compound & case & method & rise of the Si (at 39.12 fs) [Å] & rise of the Si (at 49.34 fs) [Å] & rise of the Si (at 59.2 fs) [Å] & rise of the Si (at 74.84 fs) [Å] & rise of the Si (at 89.36 fs) [Å] & rise of the Si (at 107.17 fs) [Å] \\
\hline
initially bare β-Si3N4(10-10), then modified (2 N replaced by 3 O: 0.8 per nm²) & recoil ejection of Si from the surface, kick along the outward normal to the Si atom, which has 3 Si-N and 1 Si-O bonds to the surface and lies 2.20 Å below the highest atom, 1.32 nm² cell at 0 K, one trajectory after a recoil of 22.26 eV & r2SCAN molecular dynamics & 3.56 & 4.08 & 4.50 & 5.06 & 5.51 & 6.01 \\